With harmonic transition-state theory on optB88-vdW//rev-vdW-DF2, we obtain for the reaction Mo(CH2CHCH2)Cp(CO)2* → MoCp(CO)2* + CH2CHCH2* on Mo(110) precovered with 4.6 NH per nm² (1.75 nm² cell) (remark: the same calculation in rev-vdW-DF2 missed its lab check on clean surfaces' barriers; the barrier may be too high, as the path starts above the reactants' lowest state; the saddle has no imaginary mode on a rigid slab; may be too fast, as any rise to the separated fragments isn't counted) a decadic logarithm of the forward rate coefficient in s⁻¹ at 200 °C of 7.6, a decadic logarithm of the forward rate coefficient in s⁻¹ at 300 °C of 8.4, a decadic logarithm of the forward rate coefficient in s⁻¹ at 400 °C of 9.0 and a log10 of the unblocked reaction probability per gas-surface encounter at 300 °C (no blocking by the layer) of 0.0.